DFT results

Formula	Symmetry	Method	Result
ordered Al<sub>0.5</sub>Ga<sub>0.5</sub>F<sub>3</sub>	R-3, #148	hybrid DFT (HSE06)	theoretical band gap 8.64 eV
Ba<sub>3</sub>Sc<sub>2</sub>ZrS<sub>5</sub>O<sub>4</sub>	P1, #1	hybrid DFT (HSE06)	formation energy -2.56 eV/atom